- thermal ALD of Rh on Rh(211) from Rh(CH2CHCHCH2)Cp, then N2H4, doses: 10 Pa for 2 s then 100 Pa for 10 s, with 5 s purges: a mean-field microkinetic model on optB88-vdW//rev-vdW-DF2 (worse than guessing on published processes) (remark: this model missed its lab check; every site acts as a step edge in the model; the precursor already loosens a ligand as it lands; the model has no sink for the precursor's carbon, so any that stays limits growth; self-limited growth, with solid C favoured) net growth per cycle (GPC) of Rh at 300 °C 2.3 atoms/nm²